Computed values

crystal, symmetry, theory, remark, result
orthorhombic AlOBr, Pca2_1, HSE06 hybrid DFT, -, computed band gap 4.38 eV
LiTl3U2Se6, C2/m, r2SCAN+rVV10, -, net moment 0.33 μB per atom
orthorhombic terbium tin germanide TbSnGe, Cmcm, r2SCAN meta-GGA, "metallic, and in good metals electrons carry most of the heat", electronic thermal conductivity by Wiedemann Franz at 300 K 38 W/(m K); bulk over shear modulus 1.58; longitudinal sound speed 4.04 km/s; transverse sound speed 2.36 km/s; mean sound speed 2.62 km/s; Debye temperature 271 K; minimum lattice thermal conductivity 0.59 W/(m K)
orthorhombic magnesium osmium oxide MgOsO4, Cmmm, r2SCAN meta-GGA, -, electron mass (along c) 2.8 m_e; electron mass (along a) 5.8 m_e; electron mass (along b) 11 m_e
rhombohedral rubidium cerium plutonium sulfide Rb3Ce3PuS8, R-3m, r2SCAN+rVV10, -, field gradient Vzz (Rb) -5.07 ×10²¹ V/m²; field gradient's asymmetry (Rb) 0.44; quadrupole coupling size (Rb) 16.4 MHz; highest NQR line (Rb) 8.43 MHz
monoclinic Na2Ce(CO3)(PO4), P2_1/m, r2SCAN+U, -, hole mass (along a) 21 m_e
monoclinic rubidium indium sulfide RbIn3S5, P2/m, r2SCAN+rVV10, -, "band centre from the valence band top (filled shells, S 3p) -1.95 eV"
Ru2As3, C2/m, r2SCAN meta-GGA, -, mean Bader charge (Ru) 0.03 e; mean Bader charge (As) -0.02 e
orthorhombic intermetallic Ba2RhPdIn4, Amm2, r2SCAN meta-GGA, -, "electrons per atom (filled shells, In 5s) 1.3; band centre from the Fermi level (filled shells, In 5s) -5.55 eV; electrons per atom (filled shells, In 5p) 2.3; band centre from the Fermi level (filled shells, In 5p) -2.46 eV"
Ba2ZnHfTe5, Cmc21, r2SCAN+rVV10, -, electron mass (along a) 0.17 m_e; electron mass (along c) 1.2 m_e; electron mass (along b) 4.5 m_e
Tl2Co3Cl8, C2/m, r2SCAN+U+rVV10, -, hole mass (at 12° from a) 0.76 m_e; hole mass (along b) 3.5 m_e; hole mass (at 12° from the normal to the ab plane) 3.8 m_e
MnAu4Zn3, I4/mmm, r2SCAN meta-GGA, -, nearest neighbours (Au–Zn) 2.72 Å; nearest neighbours (Mn–Au) 2.75 Å
hexagonal V, P6_3/mmc, r2SCAN meta-GGA, -, reflectance (450 nm) 55 %; reflectance (550 nm) 63 %; reflectance (633 nm) 67 %; reflectance (650 nm) 67 %
rhombohedral magnesium manganese gallium oxide MgMnGa2O6, R3, r2SCAN+U, -, mean Bader basin volume (Mg) 4.5 Å³; mean Bader basin volume (Mn) 6.7 Å³; mean Bader basin volume (Ga) 7.2 Å³; mean Bader basin volume (O) 11.8 Å³
Zr2Au2Zn15, R-3m, r2SCAN meta-GGA, -, volume 15.1 Å³ per atom
rhombohedral GeNb2O6, R3m, HSE06 hybrid DFT, -, computed least direct gap 2.99 eV; computed band gap with spin-orbit coupling 2.97 eV
tetragonal cesium potassium tin bromide Cs2KSnBr6, I4/m, r2SCAN+rVV10, -, electron mass (in the ab plane) 3.5 m_e; electron mass (along c) 4.6 m_e
tetragonal intermetallic Nd2Ni2In, P4/mbm, r2SCAN meta-GGA, -, interband ε2 (3 eV) 12; interband ε2 (5 eV) 6.6
trigonal thallium erbium tin chloride TlErSnCl6, P312, r2SCAN+rVV10, -, nearest neighbours (Er–Cl) 2.61 Å; nearest neighbours (Sn–Cl) 2.83 Å; nearest neighbours (Tl–Cl) 3.16 Å
tetragonal Ca2Pt4Ge3Si, P-4m2, r2SCAN meta-GGA, -, "electrons per atom (filled shells, Si 3p) 3.0; band centre from the Fermi level (filled shells, Si 3p) -3.94 eV"
orthorhombic barium silicide BaSi, Cmcm, r2SCAN meta-GGA, -, interband ε2 (3 eV) 13; interband ε2 (5 eV) 6.4
cubic potassium gadolinium neptunium oxide K4GdNp3O12, Im-3m, r2SCAN meta-GGA, -, volume 15.7 Å³ per atom
cubic cesium calcium cobalt chloride Cs2CaCoCl6, Fm-3m, r2SCAN+U+rVV10, -, energy of formation -2.11 eV per atom
monoclinic ZnGe2Cl6, C2/c, r2SCAN+rVV10, -, nearest neighbours (Zn–Cl) 2.27 Å; nearest neighbours (Ge–Cl) 2.31 Å